monoclinic TiSi3O8 in C2, no. 5, neutral Si interstitial (Si_{i}), 24-atom cell | HSE06 | computed maximum bandgap in the neighbourhood of the Fermi energy: 2.921 eV | computed HOMO-LUMO energy gap ΔE_HL: 2.198 eV